Calculated properties

compound, case, functional, remark, result
amorphous sp²-bonded BN, "one Ne atom, at one cell's bottleneck, in a ring of 9 B and 9 N atoms, centred 2.17 Å from the nearest atom of the undisturbed glass, closest contact Ne to N 2.36 Å", r2SCAN on r2SCAN+rVV10 geometries, not checked against measurements; the glass is a bond-switching model; counted from a lower form of the glass, "diffusion barrier (highest point on the lowest-barrier path through the glass, relative to the lowest-energy site) 0.65 eV"
non-crystalline SiBCN with 8 atom % H (represented by Si28B24N54C8H10), one triplet O2 molecule, r2SCAN+rVV10, "not checked against measurements; the glass is a bond-switching model; the search can miss sites where the gas takes an electron or reacts; for the intact gas, which may also react with the glass; may be too low, as a cell with no path isn't counted; in some cells counted from a lower form of the glass, or another electronic state may be lower, or the gas reacts beyond the saddle, or the gas is partly an ion, which semilocal DFT favours, or some of the gas's spin passes to the glass", "median diffusion barrier over 4 cells (highest point on the lowest-barrier path through the glass, relative to the lowest-energy site) 1.40 eV; ZPVE-corrected diffusion energy barrier (top of the easiest percolation path through the glass, lowest-energy site taken as zero, median over 4 cells) 1.43 eV"
Al2SiO5 with an amorphous structure, one He atom, r2SCAN+rVV10, not checked against measurements; a learned potential made the glass; in some cells counted from a lower form of the glass, "median diffusion barrier over 5 cells (highest point on the lowest-barrier path through the glass, relative to the lowest-energy site) 0.88 eV; ZPVE-corrected diffusion energy barrier (top of the easiest percolation path through the glass, lowest-energy site taken as zero, median over 5 cells) 0.93 eV"
amorphous Ga2O3, one H2O molecule, r2SCAN on r2SCAN+rVV10 geometries, "not checked against measurements; a learned potential made the glass; for the intact gas, which may also react with the glass; may be too low, as a cell with no path isn't counted; in some cells the gas reacts beyond the saddle, or one of the path's saddles is unconfirmed, so the barrier may be too low, or a lower site may be missing", "barrier to diffusion (highest point of the easiest path through the glass, relative to the lowest site, median from one cell) 2.62 eV"